interstitial H near the SiO2/Si(001) interface under 1.5% biaxial tensile strain, distance to interface 1 = 1.2 Å, in a-SiO2, CN(Si) = 1 at q = +1, CN(H) = 1 at q = -1; TASK (remark: one site in one model; shallow levels aren't counted; includes a wider rearrangement of the stack; its rebonding leaves an atom further out short of a bond; the defect moves or rebonds away from this site; its depth differs with its charge); energetically favored charge state with EF at the VBM of silicon: 1 e; defect charge state with the Fermi level at the Si conduction band edge: -1 e
H_i near the interfaces of the HfO2/SiO2/Si(001) stack, 1.3 Å into amorphous HfO2 from interface 3 (the second SiO2/HfO2 interface), bonded to 1 O at charge +1 and to 2 Hf at charge -1; DFT-HSE06 (remark: one site in one model; shallow levels aren't counted; includes a wider rearrangement of the stack); energetically favored charge state with EF at the VBM of silicon: 1 e; defect charge state with the Fermi level at the Si conduction band edge: -1 e